Simulation summary

Q: What does r2SCAN+rVV10 give for atomic O adsorbed on bare Ge(111), with adatoms and rest atoms (2×2) (coverage 0.60 per nm²)?
A: The minimum O-Ge distance between adsorbate O and surface Ge is 1.81 Å.